First-principles data

tetragonal Al2InN3 (I-4m2), +1.5% [110] uniaxial strain
functional: DD-r2SCANH
theoretical smallest valence-to-conduction band gap at the same k-point: 3.386 eV

monoclinic Ba2SeSI2 (C2)
functional: GW (G₀W₀@PBEsol)
theoretical bandgap energy: 2.7 eV

orthorhombic ZnMgS2 (Pmc21)
functional: HSE06
theoretical bandgap energy: 3.9 eV

Ir2Au (I4/mmm), on the lattice of Ir2Pt
functional: r2SCAN
⟨dNN⟩: 2.644 angstrom
average nearest-neighbor distance at the 12-coordinate Au site: 2.794 angstrom

monoclinic GaAlS2Te (Cc)
functional: r2SCAN+D4
low-frequency dielectric constant: 8

triclinic Ca2K2I5Br (P1)
functional: PBEsol
formation energy: -1.8 eV/atom

MgAuGaSe3 (Cm)
functional: PET-MAD-S 1.6 (machine-learned potential)
formation energy: -0.7 eV/atom

Sr3P2 (P-3m1)
functional: AFQMC
cohesive energy Ec: 3.580 eV/atom

orthorhombic PdBe2O4 (Cmmm)
functional: LDA (VWN)
theoretical bandgap energy: 1.7 eV

rhombohedral In4PSb3 (R3m), biaxial ε∥ = -3%, (0001) plane
functional: HSE06
electronic density of states near the Fermi level (within about 0.2 eV): 0.027 states/eV per atom
ΔE vs. the undeformed cell: 19.51 meV atom⁻¹
average in-plane stress (tensile positive): -3.317 GPa

Ag2CdSiS4 (Pmn21), -2.4% biaxial strain in the (010) plane
functional: r2SCAN
ΔE vs. the undeformed cell: 5.360 meV atom⁻¹
average in-plane stress (tensile positive): -1.559 GPa

tetragonal Ga2ZnAuLa (I-4m2)
functional: HSE06
formation energy: -0.7 eV/atom

hexagonal Cu3Co2Pt (P-6m2)
functional: HSE06
magnetic moment per atom: 0.6 μB per atom

trigonal LuAl2LaO6 (P3m1)
functional: r2SCAN+D3(BJ)
cell volume per atom: 12 Å³ per atom

galena (PbS) (Fm-3m)
functional: r2SCAN+rVV10
formation energy: -0.7 eV/atom
measured: formation enthalpy = -100 kJ/mol (298 K)

orthorhombic Al2NiZn2Zr3Mg (Amm2)
functional: r2SCAN+SOC
electronic density of states near the Fermi level (within about 0.2 eV): 0.327 states/eV per atom